* interstitial H in the near-interface region of a pseudomorphic Al$_{0.5}$Ga$_{0.5}$N/GaN(0001) heterostructure, 2.6 Å into the Al0.5Ga0.5N from interface 2, the N face, (000-1), of GaN against Al0.5Ga0.5N, bonded to 1 Ga + 1 N at charge +1, bonded to 1 Al + 2 Ga at charge -1: HSE06 (remark: one site in one model; one charge is only metastable; this method missed its lab check; includes rebonding) vertical level above valence band of GaN (charge 0 to +1) -0.26 eV, relaxation energy after the vertical transition (charge 0 to +1) 3.84 eV, mass-weighted displacement ΔQ between the charge states (+1/0) 6.9 amu^½ Å
* a Ga vacancy near the interface of HfO2 on GaN(0001), 4.2 Å into the GaN from interface 2, the N face, (000-1), of GaN against HfO2, at a site bonded to 4 N: HSE06 (remark: one site in one model; this method missed its lab check) vertical level above valence band of GaN (charge -1 to -2) 2.26 eV, relaxation energy after the vertical transition (charge -1 to -2) 0.66 eV, vertical level above valence band of GaN (charge -2 to -1) 1.06 eV, relaxation energy after the vertical transition (charge -2 to -1) 0.54 eV, mass-weighted displacement ΔQ between the charge states (-1/-2) 1.9 amu^½ Å
* near-interface Ga vacancy, SiO$_{2}$ on the polar faces of GaN, 6.0 Å into the GaN from interface 1, the Ga face, (0001), of GaN against SiO2, at a site bonded to 4 N: HSE06 (remark: one site in one model; a metastable level; the defect moves or rebonds away from this site; this method missed its lab check) vertical level above valence band of GaN (charge +2 to +1) 2.00 eV, relaxation energy after the vertical transition (charge +2 to +1) 0.94 eV, vertical level above valence band of GaN (charge +1 to +2) 0.26 eV, relaxation energy after the vertical transition (charge +1 to +2) 0.80 eV, mass-weighted displacement ΔQ between the charge states (+2/+1) 2.0 amu^½ Å